Simulation summary

[r2SCAN] N at the (112̄3)[11̄00] symmetric tilt grain boundary in hcp Ru, solute in interstitial positions, 3.63 per nm² of boundary area: shortest N–Ru interatomic distance = 1.99 Å, net Bader charge of the N solute atom = -1.04 e, expansion normal to the boundary relative to the clean boundary = 0.19 Å